{"formula": "an O vacancy with added 2 H near the interface of SiO2 on Si0.5Ge0.5(001) strained to Si", "case": "0.3 Å into the Si0.5Ge0.5 from interface 1", "xc": "r2SCAN meta-GGA", "remark": "one site in one model; one charge is only metastable; the same calculation in HSE06 missed its lab check", "transition level above valence band of Si0.5Ge0.5 (+2/+1) [eV]": -0.22, "transition level above valence band of Si0.5Ge0.5 (+2/0) [eV]": -1.40, "transition level above valence band of Si0.5Ge0.5 (+1/0) [eV]": -2.59}